DFT results

r2SCAN+D3(BJ) gives monoclinic Zr2HfSe5S [Cm] a density ρ of 5.810 g/cm^3, an avg. NN distance r_NN of 2.616 Å, a lattice parameter along the a axis of 6.500 Å, a b of 11.26 Å, a c-axis lattice parameter of 6.151 Å and an angle between the a and c axes of the conventional cell of 90.08 °.
HSE12s gives orthorhombic Rb4CsCl5 [Immm] a computed band gap of 6.22 eV.
r2SCAN gives Pb3SnS4 [C2/m] (+1.5% biaxial strain in the (001) plane) a maximum first-shell Pb–neighbour separation r_max of 3.027 Å and an ε_zz (z normal to the (001) plane) of -1.051 %.
r2SCAN predicts that hexagonal Ga3Zn2Sr [P6/mmm] has a density ρ of 6.053 g/cm^3, an avg. NN distance r_NN of 2.758 Å, a lattice parameter along the a axis of 5.714 Å, a c-axis lattice parameter of 4.147 Å and a mean Zn-site bond distance (CN = 6) of 2.650 Å.
PBEsol gives hexagonal Cd3BAsO3 [P6_3/mmc] a ΔH_f of -1.09 eV atom⁻¹.
PBEsol predicts that tetragonal Rh2RuCuTa8 [I4/mmm] has an atomic volume of 16.3 Å^3/atom.
PBEsol+DMFT gives orthorhombic V3C4 [Immm] (constrained to the V3B4 lattice) a largest long-lived d-shell local moment in the paramagnetic state of 0.319 Bohr magnetons, a largest instantaneous d-shell magnetic moment of 1.810 Bohr magnetons and a quasiparticle mass renormalisation of 1.223.
HISS predicts that HfPd6Zn [P4/mmm] has an atomic volume of 15.3 Å^3/atom.
rMS-RPBEl gives SrAl5 [F-43m] (remark: doubtful) a DOS within ~0.2 eV of E_F of 0.560 states/eV per atom.
PET-OMat-S (machine-learned potential) predicts that tetragonal AlGa2BSb4 [P-42m] has a ΔH_f of 0.08 eV atom⁻¹.
PBEsol+SOC predicts that rhombohedral CuNi3 [R-3m] has a computed band gap of 0.00 eV.
PET-MAD-S 1.6+D3(BJ) (machine-learned potential) predicts that rutile stannic oxide (+1.2% [001]/[110] shear strain) has a lowest ω_opt(Γ) (< 0 if imaginary) of 110.3 cm-1.
HISS gives orthorhombic CuCoZr4 [Cmmm] (remark: without LO-TO splitting) a highest optical phonon frequency at Γ of 234 cm-1.
r2SCAN gives tetragonal GaHg3Sr [I4mm] (-0.75% [100] uniaxial strain) a c-axis lattice parameter of 11.45 Å, a density ρ of 9.952 g/cm^3, an avg. NN distance r_NN of 2.830 Å, a minimum first-shell distance around Sr of 3.526 Å, a maximum first-shell Sr–neighbour separation r_max of 3.789 Å and an average transverse strain of 0.218 %.
HSE06 predicts that MgZn2S3 [I-4m2] (+0.75% shear strain between [001] and [110]) has a computed band gap of 3.66 eV.
r2SCAN predicts that cubic InAuMg2 [Fm-3m] has a computed band gap of 0.00 eV.